Compound, System, Method, Remark, Result
clean MgO(100), "Al atom (bonded to O and 2 C, and to O of the surface) of intact adsorbed AlMe2(OiPr), adsorbed at a surface density of 0.71 × 10¹⁴ per cm²", PBEsol ΔSCF on r²SCAN+rVV10 geometries, "its lab check passed, but had no case like this; its calibration, in a metal, may not carry over", "Al 2p3/2 core ionization energy (relative to the vacuum level of the surface with no adsorbate, calibrated using one experimental peak) 77.19 eV"
uncovered (111) face of platinum, "Al atom (in C4H10AlO; bonded to O and C, and to 2 Pt of the surface) of the adsorbed product of the step AlMe2(OiPr) → AlMe(OiPr)* + Me*, adsorbed at a surface density of 0.94 × 10¹⁴ per cm²", PBEsol ΔSCF on r²SCAN+rVV10 geometries, "its lab check passed, but had no case like this; the program warned about the relaxation's electronic state; its calibration, in a metal, may not carry over; the product may have lower forms", "Al 2p3/2 binding energy (referenced to the Fermi level, calibrated to one measured line) 72.41 eV"
α-Al2O3 with a hydroxylated (0001) facet carrying terminal OH at 5.1 nm⁻² and bridged OH at 5.1 nm⁻², "surface Al atom (bonded to 5 O; 1.6 Å below the adsorbate-free surface's top heavy atom) beside reacted BCl3 (split into BCl2 (on O) and Cl (on Al)), adsorbed at a surface density of 0.73 × 10¹⁴ per cm²", PBEsol ΔSCF on r²SCAN+rVV10 geometries, "its lab check passed, but had no case like this; its calibration, in a metal, may not carry over; other products may be lower", "Al 2p3/2 core ionization energy (relative to the vacuum level of the surface with no adsorbate, calibrated using one experimental peak) 80.04 eV"
bare Al(111), "surface Al atom (bonded to 9 Al, and to W of the adsorbate; 0.1 Å above the adsorbate-free surface's top heavy atom; one of 3 alike) beside the adsorbed product of the step W(CO)6 → W(CO)5* + CO*, coverage 0.91 per nm²", PBEsol ΔSCF on r²SCAN+rVV10 geometries, "its lab check passed, but had no case like this; the product may have lower forms", "Al 2p3/2 binding energy (referenced to the Fermi level, calibrated to one measured line) 72.82 eV; XPS chemical shift of Al 2p3/2 from the substrate component 0.18 eV"
"hydroxylated monoclinic HfO2(-111) surface (2.3 terminal OH/nm², 2.3 bridging OH/nm²)", "Al atom (in C3H7AlO; bonded to O, and to 3 O of the surface) of the adsorbed product of the step O-H* + O-AlMe(OiPr)* → (O)2Al(OiPr)* + CH4 (earlier: AlMe2(OiPr) monomer binds at O-H and loses Me as CH4), adsorbed at a surface density of 0.76 × 10¹⁴ per cm²", HSE06 ΔSCF on r²SCAN+rVV10 geometries, "its lab check passed, but had no case like this; its calibration, in a metal, may not carry over; the product may have lower forms", "Al 2p3/2 core ionization energy (relative to the vacuum level of the surface with no adsorbate, calibrated using one experimental peak) 78.65 eV"
bare GaAs(110), "Al atom (bonded to 3 C, and to As of the surface) of intact adsorbed AlMe3, coverage 0.74 per nm²", HSE06 ΔSCF on r²SCAN+rVV10 geometries, "its lab check passed, but had no case like this; its calibration, in a metal, may not carry over", "Al 2p3/2 core ionization energy (relative to the vacuum level of the surface with no adsorbate, calibrated using one experimental peak) 78.13 eV"
bare monoclinic ZrO2(-111), "Al atom (bonded to 2 C and Cl, and to O of the surface) of intact adsorbed AlMe2Cl, coverage 0.75 per nm²", HSE06 ΔSCF on r²SCAN+rVV10 geometries, "its lab check passed, but had no case like this; its calibration, in a metal, may not carry over", "Al 2p3/2 core ionization energy (relative to the vacuum level of the surface with no adsorbate, calibrated using one experimental peak) 78.20 eV"
"SiO2(101) (α-cristobalite, single SiOH: 4.9 nm⁻²)", "Al atom (bonded to 3 O, and to O of the surface) of intact adsorbed Al(OEt)3, adsorbed at a surface density of 0.61 × 10¹⁴ per cm²", HSE06 ΔSCF on r²SCAN+rVV10 geometries, "its lab check passed, but had no case like this; its calibration, in a metal, may not carry over", "Al 2p3/2 core ionization energy (relative to the vacuum level of the surface with no adsorbate, calibrated using one experimental peak) 79.60 eV"